First-principles data

EuPdSn₂ (#63) was studied in r2SCAN meta-GGA, where its calculated band gap equals 0.00 eV.
Within r²SCAN+rVV10, Br₁₀N₃P₃ (#8) is found to have a calculated band gap of 2.42 eV.
Fe₂NaO₆Tl (#11) was studied in r²SCAN+U, where its calculated band gap equals 0.00 eV.
BrIZr (#62) was studied in r²SCAN+rVV10, where its calculated band gap equals 0.29 eV.